Within PBEsol on r2SCAN+rVV10 geometries, a freestanding (101)-oriented tetragonal Hf0.5Zr0.5O2 (P42/nmc) thin film with a thickness of 6 cation layers (indices on the 3.6×3.6×5.2 Å cell, Hf/Zr in alternate planes, no passivation, 2 Dy_Hf and 1 V_O per 45 Å² supercell, dopants in the top cation layer) (remark: not checked against measurements; the doped film is only metastable) is found to have a solution energy per Dy, taking up bixbyite Dy2O3 and giving off monoclinic HfO2 of -0.779 eV per Dy and a vacuum-level step change ΔΔE_vac (doped minus undoped, dopant side minus opposite side) of -0.14 eV.